According to r2SCAN meta-GGA, the Vac(Zn)× defect (site 1 of 2) in trigonal cadmium zinc sulfide CdZn2S3 [P3m1] (24-site supercell) has a mean outward shift of the defect site's first shell of neighbours of -0.025 Å and a largest shift of a host atom of 0.200 Å.
According to GGA-PBEsol, a neutral O vacancy (next to 4 Mg and 2 Zn) in Mg2ZnO3 [P21/m] (24-atom cell) has a mean outward shift of the defect site's first shell of neighbours of -0.033 Å and a largest shift of a host atom of 0.256 Å.